Simulation summary

NiFeSnO4 [Imma] by r2SCAN+U → electrons per atom (filled shells, Ni 3d) 8.2, band centre from the valence band top (filled shells, Ni 3d) -3.44 eV, electrons per atom (filled shells, Fe 3d) 6.2, band centre from the valence band top (filled shells, Fe 3d) -3.44 eV, electrons per atom (filled shells, Sn 5s) 0.7, band centre from the valence band top (filled shells, Sn 5s) -7.94 eV
KIrTeO6 [Imma] by r2SCAN → electrons per atom (filled shells, Te 5p) 1.3, band centre from the valence band top (filled shells, Te 5p) -6.73 eV, electrons per atom (filled shells, O 2p) 4.9, band centre from the valence band top (filled shells, O 2p) -3.69 eV
AgF [P-6m2] by r2SCAN → electrons per atom (filled shells, Ag 4d) 9.9, band centre from the valence band top (filled shells, Ag 4d) -1.39 eV, electrons per atom (filled shells, F 2p) 5.7, band centre from the valence band top (filled shells, F 2p) -3.73 eV
La2RhRuO8 [P-1] by r2SCAN → electrons per atom (filled shells, La 5d) 1.1, band centre from the valence band top (filled shells, La 5d) -3.36 eV, electrons per atom (filled shells, La 4f) 0.2, band centre from the valence band top (filled shells, La 4f) -2.32 eV, electrons per atom (filled shells, Rh 4d) 6.7, band centre from the valence band top (filled shells, Rh 4d) -4.35 eV
LiAcP4O12 [C2/c] by r2SCAN → electrons per atom (filled shells, O 2p) 5.0, band centre from the valence band top (filled shells, O 2p) -2.41 eV
Eu2Rh3Ga9 [Cmcm] by r2SCAN → electrons per atom (filled shells, Eu 5d) 2.1, band centre from the Fermi level (filled shells, Eu 5d) -3.10 eV, electrons per atom (filled shells, Eu 4f) 6.7, band centre from the Fermi level (filled shells, Eu 4f) -0.35 eV, electrons per atom (filled shells, Rh 4d) 8.3, band centre from the Fermi level (filled shells, Rh 4d) -2.67 eV
Cr4RhIr7 [P-1] by r2SCAN → electrons per atom (filled shells, Cr 3d) 5.0, band centre from the Fermi level (filled shells, Cr 3d) -2.30 eV, electrons per atom (filled shells, Rh 4d) 8.2, band centre from the Fermi level (filled shells, Rh 4d) -3.45 eV, electrons per atom (filled shells, Ir 5d) 7.9, band centre from the Fermi level (filled shells, Ir 5d) -3.76 eV
Mn5Ni8Sn3 [R-3m] by r2SCAN → electrons per atom (filled shells, Sn 5p) 3.4, band centre from the Fermi level (filled shells, Sn 5p) -4.36 eV
Mg2ZnGa2 [Amm2] by r2SCAN → electrons per atom (filled shells, Zn 3d) 10, band centre from the Fermi level (filled shells, Zn 3d) -7.89 eV, electrons per atom (filled shells, Ga 4s) 1.5, band centre from the Fermi level (filled shells, Ga 4s) -6.30 eV, electrons per atom (filled shells, Ga 4p) 3.0, band centre from the Fermi level (filled shells, Ga 4p) -3.29 eV
SrFeSi4O10 [P4/ncc] by r2SCAN+U → electrons per atom (filled shells, Fe 3d) 6.1, band centre from the valence band top (filled shells, Fe 3d) -3.21 eV, electrons per atom (filled shells, Si 3p) 0.9, band centre from the valence band top (filled shells, Si 3p) -6.39 eV, electrons per atom (filled shells, O 2p) 5.2, band centre from the valence band top (filled shells, O 2p) -4.41 eV
LiSc2Mg5 [I4/mmm] by r2SCAN → electrons per atom (filled shells, Sc 3d) 2.1, band centre from the Fermi level (filled shells, Sc 3d) -0.99 eV
RbBeInI4 [P2_1/m] by r2SCAN+rVV10 → electrons per atom (filled shells, Rb 4p) 6.0, band centre from the valence band top (filled shells, Rb 4p) -10.69 eV, electrons per atom (filled shells, In 5s) 2.0, band centre from the valence band top (filled shells, In 5s) -2.55 eV, electrons per atom (filled shells, In 5p) 0.9, electrons per atom (filled shells, I 5p) 5.3